DFT results

Calculations on a neutral Co-on-Ge antisite defect (CoGe) in tetragonal Ba2CoGe2O7 (P-421m, No. 113) (pure-element reservoirs, 24-atom supercell) with DFT (PBEsol) yield a defect formation energy of 2.6 eV.

With SevenNet-l3i5 (machine-learned potential), we obtain for tetragonal SrMnNiAs2 (I-4m2, No. 119) an energy of formation of -0.7 eV/atom.

Calculations on a neutral H interstitial defect (H_{i}) in cubic MnPd7 (Fm-3m, No. 225) (32-atom host supercell) with DFT (PBEsol) (remark: not the ground state) yield a density of states within about 0.4 eV of the Fermi level of 1.183 states/eV per atom, a spin polarisation near the Fermi level of -1.63 %, a net spin moment of the cell of 23.81 μB and a largest spin moment on one atom of 4.081 μB.

Calculations on a thin film exposing the (001) face of SrCo4Ge6 (around 8 Å in thickness, indices relative to the ordered structure's axes) with DFT (PBEsol) yield a lattice constant a of 6.275 Å, a mean distance to the nearest neighbour of 2.379 Å and a height between the outermost atoms of 7.998 Å.

With DD-r2SCANH, we obtain for a neutral I-on-Hf antisite defect (IHf) in tetragonal Cs2HfBrI5 (I4mm, No. 107) (36-atom host supercell) a calculated gap between filled and empty levels of 1.967 eV, a net spin moment of the cell of 1 μB and a largest spin moment on one atom of 0.334 μB.

Calculations on the (001) surface plane of orthorhombic Nb3WMo8 (Immm, No. 71) (9.5 Å slab) with HSEsol (remark: doubtful: it includes the strain energy of another functional's geometry) yield a surface energy of 4.0 J/m2.

With HSE06 hybrid DFT, we obtain for Ge incorporated on the Sb sublattice (GeSb) in tetragonal Ga3As2Sb (P-4m2, No. 115) (on 1 of 4 sublattice sites) a calculated widest gap near the Fermi level of 0.556 eV and a calculated gap between filled and empty levels of 0.000 eV.

Calculations on orthorhombic Au3Al2 (Pnma, No. 62) with DFT (PBEsol) (remark: doubtful) yield a density of states within about 0.4 eV of the Fermi level of 0.221 states/eV per atom.

With r2SCAN+D3(BJ), we obtain for a 2D sheet of monoclinic TaMoS2Se2 (P2/m, No. 10) (1-layer slab) (remark: doubtful) a work function of 6.0 eV.

With PET-OMat-S (machine-learned potential), we obtain for a neutral yttrium-on-manganese antisite in Mn2Y3Ge7 (P2/m) (24-atom cell, chemical potentials of the pure elements) a defect formation energy of 1.6 eV.

With r2SCAN meta-GGA, we obtain for orthorhombic Cd3HgS2SeTe (Amm2, No. 38) (remark: doubtful: the gap is so narrow that the bands may be inverted) a mean electron mass of 0.06 m_e.

Calculations on the (100) surface plane of tetragonal YCo2Si2 (I4/mmm, No. 139) (7.7 Å slab) with vdW-DF3-opt2 yield a work function of 4.5 eV.

With HSE06 hybrid DFT, we obtain for the (110) surface of Cs2KCrBr6 (Fm-3m) (15.7 Å film) an ionization energy of 6.6 eV.

With r2SCAN meta-GGA, we obtain for the (10-10) surface plane of hexagonal BaPdIn (P-62m, No. 189) (20.1 Å slab) (remark: doubtful: the cells may differ in a second way, such as a distortion that only some of them made, so their differences needn't come from the stated change) a surface energy of 0.6 J/m2.

With r2SCAN+D3(BJ), we obtain for a neutral native S interstitial (S_{i}) in trigonal TiSnS4 (P3m1, No. 156) (pure-element reservoirs, 36-atom supercell) a defect formation energy of 0.8 eV.

Calculations on the (11-20) surface of RuO3 (P6322) (4.7 Å film) with HSE06 hybrid DFT (remark: doubtful) yield a calculated smallest direct gap of 0.344 eV.

With r2SCAN meta-GGA, we obtain for monoclinic HfTiSiGe (P21/m, No. 11) an energy of formation of -0.7 eV/atom.

Calculations on the (110) surface plane of cubic ScCoPtGa (F-43m, No. 216) (8.7 Å slab) with PBEsol+DMFT yield a largest lasting moment of a d shell in the paramagnet of 0.582 μB, a largest instantaneous moment of a d shell of 1.507 μB and a mass enhancement of the quasiparticles of 1.666.

With PET-OMat-S (machine-learned potential), we obtain for trigonal MnNi3Ga2 (P-3m1, No. 164) an energy of formation of -0.3 eV/atom.

Calculations on the (110) surface plane of tetragonal PtPd4Cu4 (I4/mmm, No. 139) (11.4 Å slab) with HSE06 hybrid DFT yield a density of states within about 0.2 eV of the Fermi level of 0.340 states/eV per atom.

Calculations on the (100) surface plane of tetragonal SrRh2Ga2 (I4/mmm, No. 139) (8.6 Å slab) with HISS+SOC yield a density of states within about 0.2 eV of the Fermi level of 0.223 states/eV per atom.

With MS-B86bl, we obtain for a neutral Zr-on-Y antisite defect (ZrY) in hexagonal Mg6Y2Zr (P6/mmm, No. 191) (pure-element reservoirs, 27-atom supercell) (remark: doubtful: it includes the strain energy of another functional's geometry) a defect formation energy of 0.4 eV.

Calculations on monoclinic Hf2TiSnS6Se2 (Cm, No. 8) with rev-vdW-DF2 yield an energy of formation of -1.2 eV/atom.

Calculations on rhombohedral CaMgP2Se6 (R3, No. 146) with vdW-DF-cx yield a mean electron mass of 0.74 m_e.

Calculations on the (110) surface plane of tetragonal CoAg3Zn4 (P4/mmm, No. 123) (4.0 Å slab) with DFT (PBEsol) yield a surface energy of 1.3 J/m2.

Calculations on orthorhombic LiCuIn4AsPS4 (Pmn21, No. 31) with r2SCAN meta-GGA yield a density of 4.488 g/cm³, a mean distance to the nearest neighbour of 2.442 Å, a lattice constant a of 4.092 Å, a lattice constant b of 8.196 Å, a lattice constant c of 16.86 Å and a mean distance from As to its 4 nearest neighbours of 2.588 Å.

Calculations on monoclinic Ca6Si2SO (C2/m, No. 12) with r2SCAN meta-GGA yield a density of 2.345 g/cm³, a mean distance to the nearest neighbour of 2.547 Å, a lattice constant a of 12.07 Å, a lattice constant b of 6.933 Å, a lattice constant c of 7.047 Å and a β of the conventional cell of 124.1 °.

With DFT (PBEsol), we obtain for a neutral Zr-on-Hf antisite defect (ZrHf) in hexagonal HfZrCGe (P-6m2, No. 187) (32-atom host supercell) a density of states within about 0.4 eV of the Fermi level of 0.351 states/eV per atom.

Calculations on La6RhCo (R-3) with DFT (PBEsol) yield a calculated band gap of 0.0 eV.

With r2SCAN meta-GGA, we obtain for a neutral H interstitial defect (H_{i}) in tetragonal BaMg2Ag4 (I4/mmm, No. 139) (28-atom host supercell) a largest shift of a host atom of 0.046 Å.

With r2SCAN meta-GGA, we obtain for a neutral Cu interstitial defect (Cu_{i}) in orthorhombic Gd3AlO6 (Cmc21, No. 36) (40-atom host supercell) a net spin moment of the cell of 85 μB and a largest spin moment on one atom of 6.846 μB.

With DFT-LDA, we obtain for a neutral missing Ni atom (VNi) in monoclinic LaNi2GeN (C2/c, No. 15) (30-atom host supercell) a density of states within about 0.4 eV of the Fermi level of 0.633 states/eV per atom.